Calculated properties

Q: What does r2SCAN give for an O atom (bonded to 4 Zn; 3.10 Å from the defect) at an O vacancy holding one H (charge +1; as H on metal; the missing O was bonded to 4 Zn; nearest metals Zn at 1.7 Å, Zn at 1.9 Å, Zn at 2.1 Å, Zn at 2.4 Å and Zn at 3.4 Å) in amorphous GaZnO_x (Ga/Zn = 1/2) (remark: not checked against measurements; a learned potential made the glass; without the cell's charged background, about 0.2 eV higher per unit of positive charge; with the core hole its sign may differ)?
A: The initial-state ΔBE(O 1s) vs. the O mean in the defect-free film is 0.85 eV and the initial-state oxygen 1s core-electron binding energy minus that of the same atom without the defect is 0.04 eV.

Task: estimate the r2SCAN result for an O atom (bonded to 2 In and 1 Ga; to 2 In, 1 Ga and 1 Zn without the defect; 2.52 Å from the defect) at an O vacancy with one H 4.1 Å away (charge -1; as H on metal; the missing O was bonded to 2 Ga and 1 Zn; the metals nearest to the vacant site are In at 2.0 Å, In at 2.1 Å, In at 2.4 Å, Ga at 2.8 Å and Ga at 3.5 Å) in InGaZnO4 (amorphous) (remark: not checked against measurements; a learned potential made the glass; it may ionize in a larger cell; metals trap two of the electrons, and in HSE06 such forms are almost never as stable as charge +1; without the cell's charged background, about 0.2 eV higher per unit of positive charge; with the core hole its sign may differ).
Answer: initial-state ΔBE(O 1s) vs. the O mean in the defect-free film -0.35 eV and initial-state oxygen 1s core-electron binding energy minus that of the same atom without the defect -0.88 eV

Task: estimate the r2SCAN result for an O atom (bonded to 1 In and 2 Ga; 3.10 Å from the defect) at an O vacancy holding two H (charge +2; as one H on metal and a hydroxyl; the missing O was bonded to 1 In, 2 Ga and 1 Zn; nearest metals Ga at 1.8 Å, Ga at 2.3 Å, In at 2.4 Å, Zn at 2.8 Å and Ga at 3.4 Å) in amorphous In-Ga-Zn oxide (In:Ga:Zn = 2:3:1) (remark: not checked against measurements; a learned potential made the glass; without the cell's charged background, about 0.2 eV higher per unit of positive charge; with the core hole its sign may differ).
Answer: initial-state ΔBE(O 1s) vs. the O mean in the defect-free film -0.06 eV and initial-state oxygen 1s core-electron binding energy minus that of the same atom without the defect 0.01 eV

Task: estimate the r2SCAN result for an O atom (bonded to 2 In and 2 Ga; to 1 In and 2 Ga without the defect; 3.57 Å from the defect) at an O vacancy with one H 3.6 Å away (charge -1; as H on metal; the missing O was bonded to 1 In and 2 Ga; the metals nearest to the vacant site are In at 1.5 Å, Ga at 1.7 Å, In at 2.5 Å, Ga at 3.0 Å and Ga at 3.3 Å) in amorphous In-Ga oxide (In:Ga = 1:2) (remark: not checked against measurements; a learned potential made the glass; metals trap two of the electrons, and in HSE06 such forms are almost never as stable as charge +1; without the cell's charged background, about 0.2 eV higher per unit of positive charge; with the core hole its sign may differ).
Answer: initial-state ΔBE(O 1s) vs. the O mean in the defect-free film 0.10 eV and initial-state oxygen 1s core-electron binding energy minus that of the same atom without the defect -0.52 eV